First-principles data

When Si segregated at the Σ5 (210)[001] symmetric tilt grain boundary in fcc Rh (area per solute atom of 0.81 nm²) is calculated with GGA-PBEsol (remark: the same calculation in r2SCAN missed its lab check), the segregation energy from a substitutional site in bulk Rh (negative if bound) (most stable site) is -0.95 eV.
When P at the Rh/β-Si3N4 coincidence phase boundary, (111) plane of Rh against (0001) plane of β-Si3N4 (solute on an Rh site, 1.1 Å from the interface, 1.56 nm²/solute, 25:3 matched surface cells, rotated 30°, Si3N4 strained by 2%/2%) is calculated with r²SCAN (remark: not checked against measurements; an idealized interface, with no sites tried inside the Si3N4), the segregation energy from a substitutional site in bulk Rh (negative if bound) is -1.88 eV.
We ran r²SCAN on Si at the coherent interface of Rh(111) with Ru(0001) (substituting for Rh 3.3 Å from the interface plane, one solute atom per 0.75 nm², matched at 1:1 surface cells, rotated by 0°, Ru strained by -0.6% and -0.6%) (remark: not checked against measurements; an idealized interface, with no sites tried inside the Ru) and found that its segregation energy from a substitutional site in bulk Rh (negative if bound) is 0.05 eV.
When interfacial F in the Rh(111)/N-TaN(0001) coincidence interface (N-terminated TaN, WC structure type) (solute on an Rh site, 2.8 Å from the interface, 1.00 nm²/solute, 16:13 matched surface cells, rotated 13.9°, TaN strained by 1.5%/1.5%) is calculated with r²SCAN (remark: not checked against measurements; an idealized interface, with no sites tried inside the TaN), the segregation energy from a substitutional site in bulk Rh (negative if bound) is -0.46 eV.
We ran GGA-PBEsol on fluorine at the coincidence-lattice interface of rhodium (111) with the nitrogen-terminated (111) face of TiN (one solute atom per 1.00 nm², with TiN strained -0.4% and -0.4% to fit a 16:13 surface-cell match at 13.9° rotation) (remark: not checked against measurements; an idealized interface, with no sites tried inside the TiN; a lower, rearranged form isn't counted) and found that its segregation energy from a substitutional site in bulk Rh (negative if bound) (most stable site) is -1.63 eV.
When Mg at the Rh(111)/α-Al2O3(0001) coincidence interface with Al-terminated α-Al2O3 (solute on an Rh site, 3.2 Å from the interface, 0.75 nm²/solute, 3:1 matched surface cells, rotated 30°, Al2O3 strained by -2.2%/-2.2%) is calculated with r²SCAN (remark: not checked against measurements; an idealized interface, with no sites tried inside the Al2O3; the cell's two interfaces act on each other across the thin layer; a lower structure may exist; a lower, rearranged form isn't counted; the host has moments that may be an artifact), the segregation energy from a substitutional site in bulk Rh (negative if bound) is -0.31 eV.